Calculations on LiAsF6 [R-3] with r2SCAN yield a highest phonon frequency of 753 cm-1, a highest longitudinal phonon frequency at gamma of 753 cm-1, a mean phonon frequency of 350 cm-1, a Debye temperature of the mean phonon frequency of 671 K, a widest phonon gap of 120 cm-1 and a zero point energy of 65.0 meV/atom.